Simulation summary

[r²SCAN] tetragonal Ag3Y4 [I4/mmm]: NN Ag–Ag separation = 2.99 Å, distance between the nearest yttrium and silver atoms = 3.06 Å
[r²SCAN] cubic Zn4Zr [Fm-3m]: zz component of the Zr electric-field-gradient tensor in its principal axis system = 3.79 ×10²¹ V/m², zirconium electric field gradient (EFG) asymmetry parameter = 0.00, absolute value of eQV_zz/h at the zirconium nucleus = 16.1 MHz, frequency of the uppermost Zr NQR line = 4.84 MHz
[r²SCAN+rVV10] Cu2MnGaTe4 [I-42m]: V/N = 27.1 Å³/atom
[r²SCAN] La4Pt3Sn [Pmm2]: bare intraband plasma frequency ħω_p = 3.43 eV, unscreened plasma energy (minimum over polarisation directions) = 1.71 eV, lowest plasmon excitation energy = 11.82 eV, α_s (opaque sample) = 47 %, luminous transmittance of a 10 nm thick film = 31 %, width of the photon-energy range with hyperbolic dispersion = 0.00 eV
[r²SCAN+rVV10 shifted to the HSE06 gap] monoclinic Ga3KBr8 [C2/m]: direct absorption onset at α = 1 μm⁻¹ = 4.10 eV, calculated absorption onset relative to the band gap = 0.04 eV, direct absorption onset at α = 10 μm⁻¹ = 4.25 eV, α_direct at λ = 589 nm = 0.00 per μm, ideal solar cell efficiency for a 0.5 μm thick absorber with direct absorption only = 0.0 %
[r²SCAN+rVV10] triclinic C10H12N2OS2 [P-1]: distance between the nearest hydrogen and nitrogen atoms = 1.03 Å, distance between the nearest carbon and hydrogen atoms = 1.08 Å, distance between the nearest carbon and nitrogen atoms = 1.29 Å, distance between the nearest carbon and oxygen atoms = 1.35 Å, NN C–C separation = 1.38 Å, distance between the nearest carbon and sulfur atoms = 1.67 Å
[r²SCAN] cubic RuCr4W [F-43m]: zz component of the W electric-field-gradient tensor in its principal axis system = 0.00 ×10²¹ V/m², zz component of the Cr electric-field-gradient tensor in its principal axis system = -1.35 ×10²¹ V/m², chromium electric field gradient (EFG) asymmetry parameter = 0.00, absolute value of eQV_zz/h at the chromium nucleus = 4.89 MHz, frequency of the uppermost Cr NQR line = 2.45 MHz, zz component of the Ru electric-field-gradient tensor in its principal axis system = 0.00 ×10²¹ V/m²
[r²SCAN] monoclinic TlPuS2O8 [C2/m]: distance between the nearest sulfur and oxygen atoms = 1.45 Å, distance between the nearest plutonium and oxygen atoms = 2.38 Å, distance between the nearest thallium and oxygen atoms = 2.96 Å
[r²SCAN] V6Mn2Al [C2/m]: formation enthalpy = -0.14 eV atom⁻¹
[r²SCAN] Y2Pd3GaSn4 [P-4m2]: number of 4p electrons per gallium atom in filled states = 2.2, Ga 4p-band center vs. E_F (occupied states) = -4.06 eV, number of 5s electrons per tin atom in filled states = 1.3, Sn 5s-band center vs. E_F (occupied states) = -8.11 eV, number of 5p electrons per tin atom in filled states = 2.8, Sn 5p-band center vs. E_F (occupied states) = -3.42 eV
[r²SCAN] tetragonal Zn2Au4Ni [I4/mmm]: mean interband ε″ (800–2500 nm) = 67
[r²SCAN] orthorhombic CuPt3Ca3As4 [Pmmm]: number of 5d electrons per platinum atom in filled states = 9.1, Pt 5d-band center vs. E_F (occupied states) = -3.63 eV, number of 3d electrons per copper atom in filled states = 9.7, Cu 3d-band center vs. E_F (occupied states) = -3.26 eV, number of 4s electrons per arsenic atom in filled states = 1.7, As 4s-band center vs. E_F (occupied states) = -11.87 eV